HSE06 (partly with r2SCAN force constants) + T-matrix and Boltzmann transport predicts that interstitial Au in zinc-blende GaAs (F-43m) (charge +1, no free-carrier scattering, 1e20 defects/cm³) (remark: the same calculation in r2SCAN missed its lab check on dopants that give free carriers; the defect's scattering is probably a little low; rough, as an atom is too loosely held to be harmonic) has a lattice thermal conductivity reduction at 300 K of 62 % and a thermal resistivity increment ΔW (300 K) of 36 m K/kW.
HSE06 predicts that O-deficient site (V_O) with added S close to the a-SiO$_2$/a-InGaZnO$_4$ interface (at a depth of 3.3 Å in amorphous InGaZnO$_4$ from interface 1) (remark: one site in one model; a metastable level; includes a wider rearrangement of the stack; an unsure charge correction; its depth differs with its charge; this method missed its lab check) has an E$_t$ − E$_v$ (+3/+2), a-InGaZnO$_4$ of 1.40 eV.
HISS gives near-interfacial B_i defect in an a-Al$_2$O$_3$/a-InGa$_3$Zn$_2$O$_8$ stack (1.4 Å into the amorphous InGa3Zn2O8 from interface 2, bonded to 4 O at charge +3, bonded to 1 Ga + 2 O at charge +1, Fermi level at the VBM of amorphous InGa3Zn2O8, against α-rhombohedral B) (remark: one site in one model; includes a wider rearrangement of the stack; the defect moves or rebonds away from this site; not checked against measurements) a formation energy (q = +1) of -4.41 eV.
r2SCAN+rVV10 predicts that wurtzite Al$_{0.75}$Sc$_{0.25}$N:Si with 6.25% cation-site substitution and 2.08% of cation sites vacant for charge compensation ((0001) thin film, in-plane biaxial strain 0%, one Al$_{32}$Sc$_{12}$Si$_3$N$_{48}$ quasirandom supercell, homogeneous ferroelectric switching along the path through the planar h-BN-like configuration) (remark: this method missed its lab check; real films switch at far lower fields) has a homogeneous-switching coercive field from the path's steepest slope, forward of 26.7 MV/cm and a backward-switching intrinsic E$_c$, from the steepest gradient of the energy–polarization path of 27.9 MV/cm.
r2SCAN on HSE06 geometries gives Ti$_{\mathrm{La}}$ in hexagonal lanthanum oxide (charge 0, spin 1/2, about Cs symmetry, nucleus: O with 1 Ti at 1.98 Å and 3 La at 2.36 to 2.37 Å, 1.98 Å from the atom with the most spin) (remark: in a test radical the isotropic part was over 25% off the all-electron value) a ¹⁷O A$_{iso}$ of -3.35 MHz and a ¹⁷O dipolar hyperfine coupling T (A∥ = a$_{iso}$ + 2T) of -6.30 MHz.
binary-encounter-Bethe (BEB) theory on G0W0 levels//ωB97X-D3(BJ) gives gaseous TeH(NiPr2) (name: (diisopropylamido)hydridotellurium) (remark: not checked against measurements) a ⟨σ$_{ion}$ v⟩ for Maxwellian electrons at kT_e = 2 eV of 1.2e-15 m³/s, a ⟨σ$_{ion}$ v⟩ for Maxwellian electrons at kT_e = 3 eV of 7.8e-15 m³/s, a ⟨σ$_{ion}$ v⟩ for Maxwellian electrons at kT_e = 5 eV of 4.3e-14 m³/s and a ⟨σ$_{ion}$ v⟩ for Maxwellian electrons at kT_e = 10 eV of 2e-13 m³/s.
transition-state theory on rev-vdW-DF2//r2SCAN+rVV10 gives the reaction O-H* + O-InMe2* → (O)2InMe* + CH4 (later ligand exchange; following O-H* + InMe3 → O-InMe2* + CH4; the grafted In is bonded to one O and one OH of the surface) on OH- and H-passivated Si(100)-2×1 with one of each per dimer, lined up on opposite sides of the dimer row (computational cell spanning 1.18 nm^2) (remark: r2SCAN+rVV10 missed its lab check on barriers) a log10 of the first-order rate constant for barrier crossing in 1/s at 100 °C of -0.7, a log10 of the first-order rate constant for barrier crossing in 1/s at 200 °C of 2.1, a log10 of the first-order rate constant for barrier crossing in 1/s at 300 °C of 3.9 and a log10 of the first-order rate constant for barrier crossing in 1/s at 400 °C of 5.2.
HISS gives Si on Ga's site next to a vacancy of In in InGaZnO4 (P2/m) (with its cations ordered, on the In site with 6 O neighbours at a mean 2.19 Å, net spin 2 μB at charge 0 and 1 μB at charge -1) (remark: one charge is never the lowest (negative U); the same atoms are lower as another defect) a mass-weighted displacement ΔQ between charge states 0 and -1 of 3.08 amu^½ Å and a largest atomic displacement between the 0 and -1 charge states of 0.20 Å.
LAK on r2SCAN geometries predicts that an In atom (bonded to 5 O at 2.08 to 2.21 Å) in non-crystalline In–Ga–Zn oxide with [In]:[Ga]:[Zn] = 5:1:3 (quenched sample no. 5, free of defects) (remark: such values missed their lab check, which had only other elements; a learned potential made the glass) has a nuclear quadrupole interaction constant C_Q(¹¹⁵In) of 256 MHz.
ωB97M-V/SMD//B3LYP-D4 gives the aqueous cleavage of the Ge-Ge bond of GeH-Ge at a corner of a ten-atom cage cut from germanium and capped with H, as on a (111) face (a cluster model of germanium) by HF (extra explicit H2O: 3, etchant: 1 mol/L, mechanism: dissociative) (remark: this method missed its lab check; the change with temperature is unreliable; ωB97M-V's barriers for Ge and SiGe are far above those from measured etch rates) an effective activation Gibbs energy at 80 °C (maximum rise above the lowest preceding minimum, reactants included) of 185.2 kJ/mol and a log10 of the per-bond transition state theory rate in s⁻¹ at 80 °C in 1 M etchant of -14.5.
optB88-vdW//rev-vdW-DF2 predicts that the dissociation of adsorbed Al(CH$_3$)$_2$Cl into adsorbed Al(CH$_3$)$_2$ and Cl on CH$_2$CHCH$_2$-precovered Al/Co-terminated CoAl(110) (3.3 CH$_2$CHCH$_2$/nm²) (periodic surface cell of 0.91 square nanometres) (remark: the same calculation in rev-vdW-DF2 missed its lab check on clean surfaces' barriers; the barrier may be too high, as the path starts above the reactants' lowest state; the layer rearranges into a higher form than its reference, and a lower one may exist; no saddle, and the path may rise further) has an E$_a$ along the proposed path (from the adsorbed reactant) of 0.52 eV and a top of the proposed energy profile, with the gas-phase reactant as the zero of energy of -0.94 eV.
rev-vdW-DF2 gives the elementary step NH* → H* + N* over the Si-terminated (210) surface of HfSi (cell axes b < c < a) (remark: not checked against measurements) an energy change of the surface reaction, each species adsorbed on its own of 0.38 eV.
HSE06 + one-dimensional multiphonon theory gives the (C$_{\mathrm{O}}$–La$_{\mathrm{Hf}}$) defect complex in monoclinic hafnium oxide (3-fold Hf-coordinated O site, mean distance 2.08 Å, total magnetic moment 2 μB for q = +1 and 1 μB for q = 0, metastable configuration for q = 0) (remark: it has rearranged away from the named sites; one charge is never the lowest (negative U); the host also self-traps holes; such values missed their lab check badly, and real capture can be far faster) a σ$_p$ (direct multiphonon, 300 K, q = 0) of 4.3e-22 cm², a σ$_p$ (direct multiphonon, 150 K, q = 0) of 2e-23 cm², a σ$_p$ (direct multiphonon, 450 K, q = 0) of 6.8e-21 cm², a hole capture coefficient C$_p$ at 300 K by direct multiphonon capture, initial charge state 0 of 2.8e-15 cm³/s and an E$_a$ of the hole-capture cross-section σ$_p$(T) around 300 K (initial charge state q = 0) of 0.16 eV.
HSE06 on r2SCAN geometries predicts that a Ga atom (with a share of the trapped electrons; neighbours O at 1.90, 1.90 and 1.91 Å; nearest metal Ga at 2.41 Å; 1.65 Å from the defect) at an O vacancy holding one H (charge -1; as H on metal; the missing O was bonded to 3 Ga; nearest metals Ga at 1.7 Å, Ga at 1.7 Å, Ga at 2.0 Å, Ga at 3.3 Å and Ga at 3.3 Å) in non-crystalline Ga$_2$O$_3$ (remark: such values missed their lab check; a learned potential made the glass; metals trap two of the electrons) has a NQCC C_Q for Ga-71 of -27.5 MHz and a quadrupolar asymmetry parameter η$_Q$ of 0.63.
r2SCAN ΔSCF on HSE06 geometries gives an Al atom (bonded to 4 O at 1.79 to 1.94 Å and 1 Al at 2.46 Å; 1.5 Å from the defect's centre; 2.4 Å into the amorphous Al2O3 from the interface at the Ga face (0001) of Al0.25Ga0.75N) at an O vacancy (charge 0; 2.7 Å into the amorphous Al2O3 from the interface at the Ga face (0001) of Al0.25Ga0.75N) in a stack of Al$_2$O$_3$/Al$_{0.25}$Ga$_{0.75}$N(0001) (remark: atoms' shifts narrowly missed their lab check; one small model of the interface; the glass has partly ordered; atoms move off their sites; the frozen core made Al's shifts 12% off in test molecules) a ΔE$_B$(Al 2p) relative to the same atom in the defect-free system of -0.77 eV.
a mean-field microkinetic model on r2SCAN+rVV10//rev-vdW-DF2 (worse than guessing on published processes) gives thermal ALD of Ru on Ru(0001) from Ru(dmbd)(CO)3, then H2O (doses: 10 Pa for 2 s then 100 Pa for 10 s, with 5 s purges, dmbd: 2,3-dimethylbutadiene) (remark: this model missed its lab check; the model has no sink for the precursor's carbon, so any that stays limits growth; self-limited growth, with solid C favoured) a net areal density of Ru atoms added per cycle at 300 °C of 2.7 atoms/nm².